Within optB86b-vdW, a bilayer of H-MoSTe (S-Mo-Te from the bottom) in AbA AbA stacking (site letters run upward through the stack, cations lowercase and anions uppercase) (remark: not checked against measurements; rough, as the gap is nearly or fully closed; sensitive to the choice of valence shells) is found to have an energy relative to AbA BcB stacking of 88.23 meV per unit cell and an interlayer spacing between the facing atomic planes of 3.829 Å.